DFT results

Mo((CH3)3CNH2)(NH2)* dissociation to Mo(NH2)* + (CH3)3CNH2* on β-Mo2N(001) (Mo/N-terminated)
functional: harmonic transition-state theory on optB88-vdW//rev-vdW-DF2
remark: the same calculation in rev-vdW-DF2 missed its lab check on barriers; an earlier saddle may be higher
log10(k1/s⁻¹), forward step, T = 200 °C: 3.5
log10(k1/s⁻¹), forward step, T = 300 °C: 5.2
log10(k1/s⁻¹), forward step, T = 400 °C: 6.4
log10(k_rev/s⁻¹) at 300 °C, per site at unit coverages: 6.0

surface reaction cyclo[C(CH3)CH2CH2CH2CH2](ads) → cyclo[C(CH3)CH2CH2CH2CH](ads) + H(ads) on Rh(211)
functional: harmonic transition-state theory on optB88-vdW//rev-vdW-DF2
remark: the same calculation in rev-vdW-DF2 missed its lab check on barriers
log10(k1/s⁻¹), forward step, T = 200 °C: 13.0
log10(k1/s⁻¹), forward step, T = 300 °C: 13.1
log10(k1/s⁻¹), forward step, T = 400 °C: 13.1
log10(k_rev/s⁻¹) at 300 °C, per site at unit coverages: 6.5

splitting of adsorbed CH3CH into adsorbed CH2CH and one hydrogen adatom on the silicon-terminated (210) face of TiSi (axis lengths b < c < a)
functional: harmonic transition-state theory on rev-vdW-DF2
remark: this method missed its lab check on barriers
log10(k1/s⁻¹), forward step, T = 200 °C: 7.6
log10(k1/s⁻¹), forward step, T = 300 °C: 8.5
log10(k1/s⁻¹), forward step, T = 400 °C: 9.2
log10(k_rev/s⁻¹) at 300 °C, per site at unit coverages: 11.0

reaction Al(CH3)2(Cp)* → Al(CH3)(Cp)* + CH3* on Al-terminated θ-CuAl2(001)
functional: harmonic transition-state theory on r2SCAN+rVV10//rev-vdW-DF2
remark: the same calculation in rev-vdW-DF2 missed its lab check on barriers
log10(k1/s⁻¹), forward step, T = 200 °C: 11.1
log10(k1/s⁻¹), forward step, T = 300 °C: 11.5
log10(k1/s⁻¹), forward step, T = 400 °C: 11.7
log10 of the reaction probability per gas-surface collision at 300 °C: 0.0

the reaction BHOC(CF3)(CHC(CF3)(O))* → BOC(CF3)(CHC(CF3)(O))* + H* on Ir(111)
functional: harmonic transition-state theory on rev-vdW-DF2
remark: this method missed its lab check on barriers; the barrier may be too low, as DFT didn't follow the whole path
log10(k1/s⁻¹), forward step, T = 200 °C: 11.6
log10(k1/s⁻¹), forward step, T = 300 °C: 11.8
log10(k1/s⁻¹), forward step, T = 400 °C: 11.9
log10(k_rev/s⁻¹) at 300 °C, per site at unit coverages: 5.9

reaction Rh(acac)(CO)2* → Rh(acac)(CO)* + CO* on Al/Rh-terminated RhAl(110), acac: acetylacetonate
functional: harmonic transition-state theory on rev-vdW-DF2
remark: this method missed its lab check on barriers
log10(k1/s⁻¹), forward step, T = 200 °C: 8.6
log10(k1/s⁻¹), forward step, T = 300 °C: 9.6
log10(k1/s⁻¹), forward step, T = 400 °C: 10.3
log10(k_rev/s⁻¹) at 300 °C, per site at unit coverages: 2.3
log10 of the reaction probability per gas-surface collision at 300 °C: 0.0

the reaction Ru(C6H6)(chd)* → Ru(cyclo[CH2CHCHCHCHCH])(C6H6)* + H* on Ru(0001) precovered with 7.5 O per nm², 1.59 nm² cell, chd: 1,3-cyclohexadiene
functional: harmonic transition-state theory on RPBE//rev-vdW-DF2
remark: may be too fast, as any rise to the separated fragments isn't counted; the reactant is unbound in this method, so this means little
log10(k1/s⁻¹), forward step, T = 200 °C: 3.7
log10(k1/s⁻¹), forward step, T = 300 °C: 5.3
log10(k1/s⁻¹), forward step, T = 400 °C: 6.5

reaction Al(CH3)(Cp)* → Al(CH3)* + (Cp)* on Al-terminated γ-TiAl(110)
functional: harmonic transition-state theory on rev-vdW-DF2
remark: this method missed its lab check on barriers
log10(k1/s⁻¹), forward step, T = 200 °C: 9.9
log10(k1/s⁻¹), forward step, T = 300 °C: 10.5
log10(k1/s⁻¹), forward step, T = 400 °C: 10.8
log10(k_rev/s⁻¹) at 300 °C, per site at unit coverages: 7.2

the reaction Al(C2H5)2(Cp)* → Al(C2H5)(Cp)* + C2H5* on Al-terminated RuAl(100)
functional: harmonic transition-state theory on optB88-vdW//rev-vdW-DF2
remark: the same calculation in rev-vdW-DF2 missed its lab check on barriers
log10(k1/s⁻¹), forward step, T = 200 °C: 4.3
log10(k1/s⁻¹), forward step, T = 300 °C: 5.8
log10(k1/s⁻¹), forward step, T = 400 °C: 6.9
log10(k_rev/s⁻¹) at 300 °C, per site at unit coverages: 6.1
log10 of the reaction probability per gas-surface collision at 300 °C: 0.0

Si2Cl6* dissociation to SiCl2SiCl3* and Cl* on the Ni/Si-terminated NiSi(111) surface with 2.6 preadsorbed Si atoms per nm², slab cell with a surface area of 1.16 nm²
functional: harmonic transition-state theory on optB88-vdW//rev-vdW-DF2
remark: the same calculation in rev-vdW-DF2 missed its lab check on clean surfaces' barriers
log10(k1/s⁻¹), forward step, T = 200 °C: 7.9
log10(k1/s⁻¹), forward step, T = 300 °C: 8.6
log10(k1/s⁻¹), forward step, T = 400 °C: 9.1
log10(k_rev/s⁻¹) at 300 °C, per site at unit coverages: 0.4
log10 of the reaction probability per gas-surface collision at 300 °C: -2.6

reaction Al(CH2CHCH2)(N(CH3)2)2* → Al(CH2CHCH2)(N(CH3)2)* + N(CH3)2* on Al/Ir-terminated IrAl(110)
functional: harmonic transition-state theory on r2SCAN+rVV10//rev-vdW-DF2
remark: the same calculation in rev-vdW-DF2 missed its lab check on barriers
log10(k1/s⁻¹), forward step, T = 200 °C: 3.3
log10(k1/s⁻¹), forward step, T = 300 °C: 5.1
log10(k1/s⁻¹), forward step, T = 400 °C: 6.4
log10(k_rev/s⁻¹) at 300 °C, per site at unit coverages: 5.7
log10 of the reaction probability per gas-surface collision at 300 °C: 0.0

surface reaction Ta(HBr)(NH)Br3* → Ta(NH)Br3* + HBr* on the N termination of ε-phase TaN(10-11)
functional: harmonic transition-state theory on optB88-vdW//rev-vdW-DF2
remark: the same calculation in rev-vdW-DF2 missed its lab check on barriers
log10(k1/s⁻¹), forward step, T = 200 °C: 11.3
log10(k1/s⁻¹), forward step, T = 300 °C: 11.5
log10(k1/s⁻¹), forward step, T = 400 °C: 11.6
log10(k_rev/s⁻¹) at 300 °C, per site at unit coverages: 3.6